DFT results

* SiO2 on a Si(110) substrate, Si dangling bond (backed by three Si, a centre of the Pb family) near the interface, depth 1.0 Å in Si at interface 1, E_F at the Si valence-band maximum, relative to isolated H2 molecules: HSE06 (remark: one site in one model; not checked against measurements) formation energy in charge state +1, referenced to the H-passivated site 1.10 eV, formation energy in charge state 0, referenced to the H-passivated site 1.18 eV, formation energy in charge state -1, referenced to the H-passivated site 2.10 eV